[MVS] CsKSn2As2 (P3m1) (remark: doubtful): CBM effective mass = 0.15 m₀
[GGA-PBEsol] C10H8I2N2Pt (C2/c) (remark: doubtful): CBM effective mass = 2.68 m₀
[PBEsol+U] CdO6SrTaY (F-43m, no. 216): CBM effective mass = 0.80 m₀
[r²SCAN] CdCs4MgSi2 (C2/m, no. 12): CBM effective mass = 0.45 m₀
[GGA-PBEsol] CaMnNa2O8P2 (P-3m1, no. 164): CBM effective mass = 1.06 m₀
[GGA-PBEsol] AgRbK2Cl4 (P2/m): CBM effective mass = 0.45 m₀
[GGA-PBEsol] Al2LaLuO6 (P4/mmm, no. 123): CBM effective mass = 0.49 m₀
[GGA-PBEsol] CFSr (C2/m, no. 12), -1.5% biaxial strain parallel to (001): CBM effective mass = 0.87 m₀
[r²SCAN] Cs3O2Rb (P-4m2, no. 115): CBM effective mass = 0.37 m₀
[r²SCAN] Al2B4PAs5 (Cm): CBM effective mass = 0.30 m₀
[vdW-DF] F4Sn (C2/c, no. 15), external pressure of 4 GPa: CBM effective mass = 0.49 m₀
[TPSS] HfS8Si3 (C2/m, no. 12): CBM effective mass = 0.39 m₀
[optB88-vdW] AlAsIn2P2 (Cm, no. 8): CBM effective mass = 0.06 m₀
[rev-vdW-DF2] Al6SSe5 (P3m1, no. 156): CBM effective mass = 0.47 m₀
[r²SCAN] Xe (Im-3m, no. 229), [001]–[110] shear strain: +1.2%: CBM effective mass = 0.46 m₀
[r2SCAN+D3(BJ)] C8H6Te2 (P21/c, no. 14) (remark: doubtful: the result may have an error that comes from the set-up or the analysis): CBM effective mass = 3.56 m₀